Task: estimate the HISS result for near-interfacial V_O in an amorphous Al2O3/InGaZn4O7 bilayer, both layers amorphous (2.2 Å into the amorphous InGaZn4O7 from interface 1, total charge +2, reaction: H in the O vacancy + H on a nearby anion → the vacancy + H2) (remark: one path at one site in one model; not checked against measurements).
Answer: reverse barrier 0.41 eV

Q: What does r²SCAN-D4//PBE0-D3(BJ) give for the gas-phase reaction Cu(iPr-amd)2 → Cu(iPr-amd) + iPr-amd (iPr-amd: N,N'-diisopropylacetamidinato) (remark: not checked against measurements)?
A: The bond dissociation enthalpy at 298 K is 285.3 kJ/mol.

Q: What does r2SCAN meta-GGA give for Sc-site Ga in Al3Sc in Pm-3m, cubic (remark: not checked against measurements)?
A: The formation energy relative to that of Ga's most stable site (extreme Al-rich limit, where a native defect costs no energy) is 0.39 eV, the formation energy relative to that of Ga's most stable site (extreme Sc-rich limit, where a native defect costs no energy) is 3.85 eV and the formation energy relative to that of Ga's most stable site (chemical potentials midway between their two extremes) is 2.12 eV.

Q: What does transition-state theory with Eckart tunneling on ωB97M-V//ωB97X-D3(BJ) give for the gas-phase protolysis Pt(MeCp)(CH3)3 + CH3OH → Pt(CH3O)(MeCp)(CH3)2 + CH4 (remark: this method missed its lab check on rates)?
A: The log10 of the reaction probability per collision (100 °C, high-pressure limit) is -30.7, the log10 of the reaction probability per collision (200 °C, high-pressure limit) is -25.5, the log10 of the reaction probability per collision (300 °C, high-pressure limit) is -22.0 and the log10 of the reaction probability per collision (400 °C, high-pressure limit) is -19.6.